NaCuZrTe₃ (sodium copper zirconium telluride) (Pnma, No. 62), (0 0 1) slab, 5.4 Å film / DFT-r2SCAN / ionization potential 4.81 eV
Te2O3F2 (P-1), sheet, 2 layers / optB88-vdW / ionization potential 7.43 eV
PtSn₄S₉Se (Cm, No. 8), 2D slab, 1 layer / optB86b-vdW (remark: doubtful) / ionization potential 6.59 eV
CaTlI₃ (calcium thallium iodide) (P2₁/m, No. 11), 2D slab, 2 layers / DFT-HSE06 / ionization potential 6.39 eV